{"compound": "amorphous In-Ga-Zn oxide (In:Ga:Zn = 2:1:3)", "system": "12 O atoms (those within 4 Å of the defect) at an O vacancy holding one H (charge +1; as H on metal; the missing O was bonded to 2 In, 1 Ga and 1 Zn; nearest metals Ga at 1.7 Å, In at 2.2 Å, In at 2.5 Å, Zn at 2.5 Å and Ga at 3.2 Å)", "method": "DFT-r2SCAN", "remark": "not checked against measurements; a learned potential made the glass; without the cell's charged background, about 0.2 eV higher per unit of positive charge", "average initial-state O 1s core-level binding energy shift relative to the same atoms in the defect-free structure [eV]": 0.13}
{"compound": "Ga2O3 (amorphous)", "system": "16 O atoms (those within 4 Å of the defect) at an O vacancy with one H 2.3 Å away (charge -1; as H on metal; the missing O was bonded to 3 Ga; the metals nearest to the vacant site are Ga at 1.0 Å, Ga at 1.7 Å, Ga at 3.0 Å, Ga at 3.5 Å and Ga at 3.6 Å)", "method": "DFT-r2SCAN", "remark": "not checked against measurements; a learned potential made the glass; metals trap two of the electrons; includes a lasting rearrangement of the glass; without the cell's charged background, about 0.2 eV higher per unit of positive charge", "average initial-state O 1s core-level binding energy shift relative to the same atoms in the defect-free structure [eV]": -0.22}